- amorphous InGaZnO4 (cooled at 270 K/ps), O atom (bonded to 4 Zn; 3.24 Å from the defect) at an O vacancy (charge +2; the missing O was bonded to 1 In, 1 Ga and 1 Zn; nearest metals Zn at 1.7 Å, In at 2.1 Å, Ga at 2.9 Å, Zn at 3.2 Å and Zn at 3.5 Å): r2SCAN (remark: not checked against measurements; a learned potential made the glass; includes a lasting rearrangement of the glass; without the cell's charged background, about 0.2 eV higher per unit of positive charge; with the core hole its sign may differ) initial-state O 1s binding energy relative to the average for oxygen in the defect-free film 0.06 eV, initial-state oxygen 1s core-electron binding energy minus that of the same atom without the defect 0.34 eV